Simulation summary

| compound | case | functional | remark | min E_seg vs. substitutional solute in bulk CuAl2 (E_seg < 0: segregation favored) [eV] |
|---|---|---|---|---|
| P on the Cu site at the (112)[1-10] symmetric tilt grain boundary in θ-CuAl2 | one solute per 0.83 nm² of boundary area | PBEsol | not checked against measurements | -0.06 |